Computed values

At the rev-vdW-DF2//r2SCAN+rVV10 level, the reaction RuO4 → RuO3* + O* at a full inhibitor layer of trimethoxy(propyl)silane (bound by Si(nPr)(OMe)3 → SiC5H13O2* + CH3O*; 1.7 per nm²), less one molecule per cell, on clean TiN(100) surface (A = 1.78 nm² per cell) (remark: not checked against measurements; from a constrained structure, not a true saddle; its electronic state is in doubt) shows a transition-state energy referenced to the reactants at infinite separation of -6.95 eV and a ΔE<sub>TS</sub> = E<sub>TS</sub>(with inhibitor) − E<sub>TS</sub>(without inhibitor), best site on each surface of -1.33 eV. According to transition-state theory on rev-vdW-DF2//r2SCAN+rVV10, HfCl4 adsorbed on a full inhibitor layer of trimethylamine (bound by NMe3 → C3H8N* + ½ H2; 3.4 per nm²), less one molecule per cell, on clean (110) facet of W (A = 1.48 nm² per cell) (remark: not checked against measurements; with estimated vibrations) has a k<sub>B</sub> T² d ln k<sub>des</sub>/dT for molecular desorption at 250 °C of 0.37 eV, a lg(k<sub>des</sub>/s⁻¹), molecular desorption, T = 150 °C of 12.1 and a lg(k<sub>des</sub>/s⁻¹), molecular desorption, T = 250 °C of 12.9.